| Crystal | Symmetry | Functional | Result |
|---|---|---|---|
| K$_8$As$_2$Se | Immm, #71 | r2SCAN+rVV10 shifted to the HSE06 gap | theoretical absorption onset relative to the band gap 0.20 eV; optical absorption edge at 10 μm⁻¹ (direct transitions only) 2.23 eV; direct-transition absorption coefficient α(589 nm) 7.9 per μm; maximum theoretical PV efficiency for a 0.5-micrometer-thick absorber (direct absorption only) 27.8 % |
| InRu$_5$Si$_4$ | P4/mmm, #123 | DFT-r2SCAN | ratio of absorption cross-section to particle volume for a small sphere suspended in water at wavelengths of 400 to 700 nm 13 μm²/μm³; ratio of absorption cross-section to particle volume for a small sphere suspended in water at wavelengths of 700 to 1350 nm 9.1 μm²/μm³ |